First-principles data

formula; space group; functional; formation energy from the elements [eV/atom]
Sc4Zr; I4/m; r²SCAN; 0.04